Simulation summary

formula	symmetry	system	method	remark	¹⁷⁷Hf Fermi contact hyperfine interaction [MHz]	¹⁷⁷Hf dipolar HFC A_dip (A∥ = A_iso + 2A_dip) [MHz]
HfO2	Pca21	W on Hf's site, charge -1, spin 3/2, about C1 symmetry, nucleus: Hf with 7 O at 2.04 to 2.23 Å, 3.41 Å from the atom with the most spin	r²SCAN on HSE06 geometries	hardly checked against measurements for such a metal; the electron may be partly the host's own; the isotropic part lacks core polarization	4.00	0.17